First-principles data

With r2SCAN on HSE06 geometries, we obtain for the (B_{Al}–Ga_{Al}) defect complex in wurtzite AlN (P6_3mc, #186) (charge +1, spin 1/2, about C1 symmetry, nucleus: N with 4 Al at 1.87 to 1.90 Å, 2.9 Å from the atom with the most spin, the higher in isotropic coupling's size of 2 such) (remark: in a test radical the isotropic part was over 25% off the all-electron value) an isotropic ¹⁴N hfcc of 4.50 MHz and a ¹⁴N dipolar HFCC A_dip (A∥ = A_iso + 2A_dip) of 2.53 MHz.
Calculations on the (Sc_{Ga}–V_{Ga}) defect complex in wurtzite GaN (P6_3mc, #186) (charge -2, spin 1/2, about C1 symmetry, nucleus: N with 3 Ga at 1.92 to 1.93 Å, with the most spin) with PBEsol on HSE06 geometries yield an isotropic ¹⁴N hfcc of 23.9 MHz, a ¹⁴N dipolar HFCC A_dip (A∥ = A_iso + 2A_dip) of 28.4 MHz, a quadrupolar coupling constant CQ for nitrogen-14 of 2.18 MHz and a spin-up minus spin-down electron count in the atom's Voronoi cell of 0.624 electrons.
With HSE06, we obtain for C on B's site next to C on N's site in BN (F-43m) (charge +1, spin 1/2, about Cs symmetry, nucleus: N with 4 B at 1.54 to 1.59 Å, 2.59 Å from the atom with the most spin, mean of 2 alike) an isotropic ¹⁴N hfcc of 3.94 MHz, a ¹⁴N dipolar HFCC A_dip (A∥ = A_iso + 2A_dip) of 3.39 MHz, a quadrupolar coupling constant CQ for nitrogen-14 of 0.49 MHz, a quadrupole asymmetry parameter of 0.25, a spin-up minus spin-down electron count in the atom's Voronoi cell of 0.051 electrons and a site-projected net spin of s character (PAW sphere) of 0.002 electrons.